Calculated properties

Formula	Space group	Theory	Adsorption energy of COOH calculated with the RPBE functional [eV]	Adsorption energy of HCOO calculated with the RPBE functional [eV]	RPBE adsorption energy difference (COOH minus HCOO) [eV]
Zr2Ni6Si	C2/m	RPBE	-1.87	-2.51	0.636